Computed values

With DFT (r2SCAN), we obtain for LiPb2SbS4 (Imma) a states at the Fermi level per eV per atom of its element (Pb 6s) of 0.00, a states at the Fermi level per eV per atom of its element (Pb 6p) of 0.003, a states at the Fermi level per eV per atom of its element (Sb 5s) of 0.001, a states at the Fermi level per eV per atom of its element (Sb 5p) of 0.006 and a states at the Fermi level per eV per atom of its element (S 3p) of 0.001.
With DFT (r2SCAN), we obtain for hexagonal Al1 Sc2 (P6$_3$/mmc, No. 194) a mean Bader basin volume (Sc) of 14.1 Å³ and a mean Bader basin volume (Al) of 35.6 Å³.
With r2SCAN+U, we obtain for CsFeP2O7 (P21/c) a Curie Weiss temperature of -59 K.
Calculations on triclinic C$_6$H$_{18}$HgMnN$_4$Sb$_2$Se$_5$ (P$\bar{1}$, No. 2) with hybrid DFT (HSE06) yield a theoretical band gap of 2.15 eV.
Calculations on hexagonal P1 Pt1 Y1 (P$\bar{6}$m2, No. 187) with DFT (r2SCAN) yield a unscreened plasma energy of free electrons of 4.23 eV, a least unscreened plasma energy over polarisations of 4.15 eV, a sunlight absorbed by an opaque piece of 54 %, a daylight through a 10 nm film of 39 % and a mean interband ε2 from 800 to 2500 nm of 13.
Calculations on Ra2CeO4 (Pbam) with DFT (r2SCAN) yield a hole mass (along a) of 2.7 m_e, a hole mass (along c) of 4.5 m_e and a hole mass (along b) of 6.3 m_e.
Calculations on monoclinic Ga11 La1 Rh1 (C2/m, No. 12) with DFT (r2SCAN) yield a unscreened plasma energy of free electrons of 5.09 eV, a least unscreened plasma energy over polarisations of 3.99 eV, a lowest plasmon of 13.89 eV, a plasmonic quality −ε1/ε2 at 633 nm of 0.61, a sunlight absorbed by an opaque piece of 25 % and a daylight through a 10 nm film of 13 %.
With hybrid DFT (HSE06), we obtain for triclinic C$_{14}$H$_7$F$_4$NO (P$\bar{1}$, No. 2) a theoretical band gap of 2.80 eV.